First-principles data

Heusler Co2FeGe, -3% equibiaxial strain in (110), other strain components zero
functional: LDA
average Fermi velocity: 1.888 10⁵ m/s
spin polarisation of the electronic states near the Fermi level: -69.89 %
max. atomic spin moment ms: 2.549 μB